With r2SCAN, we obtain for (Ba, Ta)-codoped t-HfO2 (P42/nmc) with dopants on 6.25% and 12.5% of cation sites, respectively (cell and ions relaxed to zero stress, single Hf26Ta4Ba2O64 SQS cell) (remark: not checked against measurements; the tetragonal cell is distorted, and is tetragonal only on average) a mean optical permittivity of 4.78.
With rev-vdW-DF2//r2SCAN+rVV10, we obtain for the reaction HF(g) → F(surface) + 1/2 H2(g) on initially bare cubic TaN(100), after adsorbing 2.6 F per nm² (0.77 nm² cell) (remark: not checked against measurements; the starting surface has a lower form) a mean reaction energy (from zero up to this coverage) of -1.87 eV.
Calculations on a Mo vacancy near the interface of amorphous SiO2 on monolayer MoS2 (3.1 Å into the monolayer MoS2 from interface 2, at a site bonded to 6 S) with HSE06+D3(BJ) (remark: one site in one model; this method missed its lab check) yield an isotropic Mo-95 hyperfine coupling of the atom with the most spin (charge state +1) of 16.2 MHz.
Calculations on Ge–Si bond cleavage in GeH3-SiH3 (a cluster model of SiGe) by HF together with H3O⁺ in aqueous solution (3 more waters included explicitly, 1 mol dm⁻³ etchant with its components already associated, proceeds directly with no adduct) with ωB97M-V/SMD//B3LYP-D4 (remark: this method missed its lab check; ωB97M-V's barriers for Ge and SiGe are far above those from measured etch rates) yield a Gibbs energy barrier at 25 °C (largest rise from the reactants or any minimum reached first) of 190.7 kJ/mol and a log10 of the Eyring rate per bond in s⁻¹ (25 °C, 1 mol/L of preassociated etchant) of -20.6.
With rev-vdW-DF2, we obtain for solid Er(C11H20N2)(C11H19N2)3 (C11H20N2 has SMILES CC(C)(C)c1cc(C(C)(C)C)[nH]n1, C11H19N2 has SMILES CC(C)(C)c1cc(C(C)(C)C)[n-]n1) (P21/c molecular crystal with 4 formula units in the primitive unit cell) a density of 1.269 g/cm³ and a lattice constant along the unique axis of 10.418 Å.
With RPBE//r2SCAN+rVV10, we obtain for the etch step (*Si)3SiCl + H2O(g) → (*Si)3Si(OH) + HCl(g) (H2O replacing Cl) on Si(111) surface with each topmost Si atom bonded to one Cl atom (simulation cell of 1.15 nm²) (remark: not checked against measurements) an adsorption energy before reaction (negative if bound) of 0.05 eV, a reaction energy (from the separated reactants to the separated products) of 0.02 eV, a reaction energy (from the separated reactants to the adsorbed products, before desorption) of 0.00 eV and a desorption energy of the gaseous product of 0.02 eV.
With r2SCAN-D4//ωB97X-D3(BJ), we obtain for the gas-phase ligand exchange TaH3Cp2 + Zn(C2H5)2 → TaH2(C2H5)Cp2 + ZnH(C2H5) (remark: not checked against measurements; part of the path wasn't followed, so the barrier may be higher) a transition-state enthalpy at 298 K (relative to the separated reactants, singlet path) of 75.9 kJ/mol.
Calculations on the aqueous-phase oxidation of SiF3-Ge(SiH3)3 (a cluster representing SiGe) at the Si-Ge bond by the HO2⁻ ion (3 more waters included explicitly, 1 mol dm⁻³ etchant, oxidation proceeds stepwise) with ωB97M-V/SMD//B3LYP-D4 (remark: this method missed its lab check; no saddle was found, so a constrained structure stands in for it) yield an electronic energy of the first transition state relative to the separated reactants (Si-O forms) of -38.7 kJ/mol.
With r2SCAN+rVV10//rev-vdW-DF2, we obtain for Al(CH3)2Cl adsorbed on Al/Cu-terminated η2-CuAl(001) (axes b < c < a) (remark: the same calculation in rev-vdW-DF2 missed its lab check) an adsorption energy (negative if bound) of -1.83 eV and a formation energy (against Al(s), CH4(g), HCl(g) and H2(g)) of -1.61 eV.
With rev-vdW-DF2, we obtain for CH3 adsorbed on tetragonal MoSi2(110) with mixed Mo/Si termination (remark: this method missed its lab check) an adsorption energy (negative if bound) of -2.06 eV and a formation energy (against CH4(g) and H2(g)) of 0.40 eV.
Calculations on Mo((CH3)3CN)2Cl2 adsorbed on Mo(110) precovered with 3.4 C2H5 per nm² (in-plane cell area 1.75 nm²) with optB88-vdW//rev-vdW-DF2 (remark: the same calculation in rev-vdW-DF2 missed its lab check on clean surfaces; it may split as it lands) yield an adsorption energy (negative if bound) of -4.26 eV.
With r2SCAN molecular dynamics, we obtain for the recoil ejection of Cl from the surface of H-terminated Si0.5Ge0.5(100)-(2×1) (one H per dimer atom) after addition of 2.4 HCl per nm² (kick along the outward normal to the Cl atom, which has 1 Cl-Si bond to the surface and is outermost, 1.22 nm² cell at 0 K, one trajectory after a recoil of 4.203 eV, the departing fragment being the kicked atoms with any ligands that hung on them, less any that have broken away) a greatest force pulling the departing fragment back of 2.57 eV/Å and a rise of the departing fragment at the greatest force of 1.62 Å.
With r2SCAN+rVV10 with PBEsol's Born charges and ε∞, we obtain for RP-phase Ca4Zr3O10 ((001) film at +2% biaxial strain, space group Pc, the ideal Ruddlesden-Popper cell's axes a ≤ b, single domain at 0 K and fixed strain) (remark: not checked against measurements; the Ruddlesden-Popper cell can't hold tilts that may lower it; r2SCAN+rVV10 missed a lab check of how strain shifts anatase's soft mode) a polarization induced by 1 MV/cm (normal to the film, in the softer sense) of 1.90 μC/cm² and an energy density stored at 1 MV/cm (normal to the film, in the softer sense) of 0.96 J/cm³.
With PBEsol on HSE06 geometries, we obtain for the Y–Al complex (Y_Hf–Al_Hf) in monoclinic hafnium dioxide (P21/c, #14) (charge -1, spin 1/2, about C1 symmetry, nucleus: O with 3 Hf at 2.04 to 2.13 Å, 4.9 Å from the atom with the most spin) (remark: this charge is never the stable one; the sign means little, as η is near 1) a quadrupole coupling eQVzz/h of ¹⁷O of -0.41 MHz.
With LAK on r2SCAN geometries, we obtain for an O atom (bonded to 1 In and 2 Ga; to 3 Ga without the defect; 1.45 Å from the defect) at an O vacancy (charge +2; the missing O was bonded to 1 In and 2 Ga; nearest metals In at 1.9 Å, Ga at 2.5 Å, Ga at 2.6 Å, Ga at 3.0 Å and Ga at 3.3 Å) in a-In–Ga–Zn–O with cation ratio In:Ga:Zn = 2:3:1 (remark: such values missed their lab check; a learned potential made the glass) a quadrupole coupling C_Q of ¹⁷O of 4.64 MHz.
Calculations on the reactant complex of the gas-phase protolysis Ti(NH2)3Br + NH3 → Ti(NH2)4 + HBr (singlet) with ωB97X-D3(BJ) yield a Ti-Br distance (bond that the reaction breaks) of 2.46 Å, a Ti-Br Mayer bond order (bond that the reaction breaks) of 0.83, a H-N distance (bond that the reaction breaks) of 1.02 Å, a H-N Mayer bond order (bond that the reaction breaks) of 0.97, a Ti-N distance (bond that the reaction forms) of 2.34 Å and a Ti-N Mayer bond order (bond that the reaction forms) of 0.30.